We ran r²SCAN on Mg₂SnPb₃As₄ (Pm, No. 6) and found that its formation energy is -0.29 eV per atom. When Zr₃HfCN₃ (Amm2, No. 38) is calculated with r²SCAN+SOC, the formation energy is -1.76 eV per atom. When Ti₂TaSn (Fm-3m, No. 225) is calculated with RPA@r²SCAN, the formation energy is -0.22 eV per atom. When RbMgRhH₆ (F-43m, No. 216) is calculated with r²SCAN+SOC, the formation energy is -0.20 eV per atom.